clean W(110), surface W atom (bonded to H and 10 W, and to Al of the adsorbate; level with the adsorbate-free surface's top heavy atom) beside the adsorbed product of the step AlHMe2 → AlMe2* + H*, coverage 0.88 per nm²
functional: r2SCAN ΔSCF on r2SCAN+rVV10 geometries
remark: its lab check passed, but had no case like this; the product may have lower forms
W 4f7/2 binding energy (referenced to the Fermi level, calibrated to one measured line): 31.25 eV
EB(W 4f7/2) − EB(substrate W 4f7/2): -0.14 eV
initial-state contribution to the W 4f7/2 core-level shift relative to the substrate peak: 0.06 eV
ΔBE_final(W 4f7/2) vs. substrate peak: -0.20 eV